HfSiO4 (hafnium orthosilicate) in Cmmm, sheared by +1.5% between the [010] and [100] axes | DFT-PBEsol | mean nearest-neighbour distance: 1.848 Å | distance from silicon to the closest atom in its first coordination shell: 1.768 Å | d_max from Si to its first coordination shell: 1.877 Å
MoW2Si6 in C222, +4.5% strain along the [100] axis, no transverse cell relaxation | DFT-PBEsol | mean nearest-neighbour distance: 2.569 Å | distance from molybdenum to the closest atom in its first coordination shell: 2.589 Å | d_max from Mo to its first coordination shell: 2.723 Å
YbZnS2 in R-3m, on the lattice of EuZnS2 | DFT-PBE | mean nearest-neighbour distance: 2.716 Å | avg. NN distance at the Yb site (6 neighbors): 2.845 Å
PtHfS4, freestanding sheet | DFT-PBE | mean nearest-neighbour distance: 2.451 Å | geometric thickness (center to center of the outermost atoms): 2.940 Å | cell parameter a: 3.613 Å | unit cell dimension b: 5.973 Å | avg. NN distance at the Hf site (6 neighbors): 2.551 Å
GeBi2Se2Te2, freestanding sheet | DFT-PBE | mean nearest-neighbour distance: 2.931 Å | geometric thickness (center to center of the outermost atoms): 11.04 Å | cell parameter a: 4.218 Å | avg. NN distance at the Bi site (6 neighbors): 3.110 Å
FePt2 in P-3m1, on the lattice of FeCo2 | DFT-PBE | mean nearest-neighbour distance: 2.442 Å | avg. NN distance at the Pt site (12 neighbors): 2.533 Å
MgO (magnesia) | PBE+D3(BJ) (remark: doubtful) | mean nearest-neighbour distance: 2.102 Å | avg. NN distance at the Mg site (3 neighbors): 2.102 Å
Sn4Ge2HfSiO16 in Fmmm, sheared by +1.2% between the [001] and [010] axes | DFT-r2SCAN | mean nearest-neighbour distance: 1.928 Å | distance from germanium to the closest atom in its first coordination shell: 1.886 Å | d_max from Ge to its first coordination shell: 2.019 Å